Calculated properties

r²SCAN predicts that Au₃Er in #59 has a plasma frequency of 4.85 eV, a rms Fermi velocity of 7.39 ×10⁵ m/s, a resistivity times mean free path of 16.7 ×10⁻¹⁶ Ω m², a lowest plasma frequency of 4.44 eV, a highest plasma frequency of 5.06 eV and a resistivity times mean free path along best axis of 15.0 ×10⁻¹⁶ Ω m². r²SCAN gives Au₂Ga₉Sr₃ in #71 a plasma frequency of 4.05 eV, a rms Fermi velocity of 6.63 ×10⁵ m/s, a resistivity times mean free path of 21.0 ×10⁻¹⁶ Ω m², a lowest plasma frequency of 3.76 eV, a highest plasma frequency of 4.54 eV and a resistivity times mean free path along best axis of 16.8 ×10⁻¹⁶ Ω m². r2SCAN+rVV10 gives S₄TaZr in #10 a plasma frequency of 3.40 eV, a rms Fermi velocity of 5.11 ×10⁵ m/s, a resistivity times mean free path of 22.4 ×10⁻¹⁶ Ω m², a lowest plasma frequency of 1.09 eV, a highest plasma frequency of 4.38 eV and a resistivity times mean free path along best axis of 14.1 ×10⁻¹⁶ Ω m². r²SCAN predicts that AlAu₆Hf in #12 has a plasma frequency of 4.01 eV, a rms Fermi velocity of 6.98 ×10⁵ m/s, a resistivity times mean free path of 23.0 ×10⁻¹⁶ Ω m², a lowest plasma frequency of 3.13 eV, a highest plasma frequency of 4.67 eV and a resistivity times mean free path along best axis of 17.3 ×10⁻¹⁶ Ω m².